Computed values

Ge1 O4 Si1 (space group F-43m) | r2SCAN | mean electron mass 0.50 electron masses
GaB3N3P (space group Pmm2) | GFN1-xTB (tight binding) | mean electron mass 0.73 electron masses
GaAl3O6 (space group Pm) | PBEsol | mean electron mass 0.43 electron masses
phenacite-type germanium nitride, +2.25% strain along [1-100], no Poisson relaxation | PBEsol | mean electron mass 0.23 electron masses
Y2GeSnO7 (space group Cm), -2.25% biaxial strain in the (010) plane | PBE | mean electron mass 0.45 electron masses
Hf1 O8 Ti3 (space group Cmmm), +2% strain along [100], no Poisson relaxation | PBE (remark: doubtful) | mean electron mass 0.91 electron masses
Al2 In1 N5 Sc2 (space group Immm), +3% strain along [100], no Poisson relaxation | PBEsol | mean electron mass 0.67 electron masses
GaAl5Sb6 (space group P3m1) | PBE | mean electron mass 0.06 electron masses
Al1 Ga2 In1 O6 (space group R3), [11-20] axis strained uniaxially by -2% | PBEsol | mean electron mass 0.25 electron masses
GeS2 (space group Ibam), +1.2% biaxial strain in the (001) plane | rVV10 | mean electron mass 0.62 electron masses
rhombohedral aluminum carbide, (0001) biaxial strain, ε = +4.5% | r2SCAN | mean electron mass 0.30 electron masses
Cl16 Ga4 Hg11 P4 (space group C2/m), [001] axis strained uniaxially by +2% | LDA | mean electron mass 0.45 electron masses
I2 Li4 Se2 Sr1 (space group P4/mmm), [110] axis strained uniaxially by -2% | RPBE | mean electron mass 0.53 electron masses
Hf1 O6 Pb2 Sn1 (space group I4mm) | mBJ | mean electron mass 0.37 electron masses
Hf2 K1 O6 Y1 (space group Amm2), lattice parameters set to KLaHf2O6 values | mBJ | mean electron mass 1.53 electron masses
Cd1 O4 Sc2 (space group Fd-3m) | PBE | mean electron mass 0.36 electron masses
F4 Na3 Rb1 (space group Cmmm) | PBE | mean electron mass 0.54 electron masses
Al3 N4 Sc1 (space group Pm-3m) | r2SCAN | mean electron mass 0.41 electron masses
BaSrZr2O6 (space group Pmm2), -1.5% biaxial strain in the (001) plane | PBE | mean electron mass 0.62 electron masses
MgZn5O6 (space group C222) | r²SCAN+rVV10 | mean electron mass 0.22 electron masses
gallium telluride, two-dimensional crystal | PBEsol | mean electron mass 0.27 electron masses
Cd1 S3 Zn2 (space group P3m1), -3.6% strain along [1-100], no Poisson relaxation | RPBE | mean electron mass 0.18 electron masses
Zn6GaAl3O12 (space group Cm) | r2SCAN | mean electron mass 0.29 electron masses
InSe, sheet, -0.75% biaxial strain in its plane | TPSS | mean electron mass 0.19 electron masses